Simulation summary

Q: What does HSE06 ΔSCF on r2SCAN+rVV10 geometries give for a Si atom (in C2H7O3Si; bonded to O and 2 C, and to O of the surface) of the adsorbed product of the step O-SiHMe2* + O3 → O-SiMe2(OOOH)* (earlier: SiH2Me2 binds at O-H and loses H as H2) on (101) face of alpha-cristobalite SiO2 carrying 4.9 hydroxyls per square nanometre as single silanols (coverage 0.61 per nm²) (remark: its lab check passed, but had no case like this; the product may have lower forms)?
A: The Si 2p3/2 BE (vs. E_vac of the adsorbate-free surface, one-point calibration to experiment) is 107.21 eV and the Si 2p3/2 CLS relative to the substrate component is -1.48 eV.

Task: estimate the HSE06 ΔSCF on r2SCAN+rVV10 geometries result for an N atom (bonded to 3 Si, and to Ti of the surface) of intact adsorbed trisilylamine on hydroxylated anatase TiO2(001), with 4.7 terminal OH per nm² (coverage 0.78 per nm²) (remark: its lab check passed, but had no case like this; the real surface's full reconstruction is left out).
Answer: N 1s BE (vs. E_vac of the adsorbate-free surface, one-point calibration to experiment) 403.24 eV